Simulation summary

Q: What does r2SCAN+rVV10 give for the reaction O-Zr(C5H5)(NMe2)2* + NH2 → O-Zr(C5H5)(NMe2)(NMeCH2)* + NH3 (hydrogen abstraction by a radical; following O-H* + ZrCp(NMe2)3 → O-Zr(C5H5)(NMe2)2* + HNMe2; the grafted Zr is bonded to one O of the surface) on (101) face of α-cristobalite (SiO2) bearing 4.9 single silanols (≡Si–OH) per square nanometre (1.63 nm² cell)?
A: The TS bond length of the new N-H bond is 1.49 Å, the TS bond length of the scissile C-H bond is 1.21 Å and the TS imaginary frequency (lower bound) is 478 cm^-1.

Task: estimate the r2SCAN+rVV10 result for the etch step *NH + HBr(g) → Br (on 1 Si) + *NH-H (HBr splitting its H-Br bond; once the site has reacted with 1 HBr) on β-Si3N4(10-10) surface without terminating groups (1.32 nm² cell).
Answer: N-H distance at the transition state (a bond that the reaction forms) 2.16 Å and scissile Br–H bond length in the transition structure 1.50 Å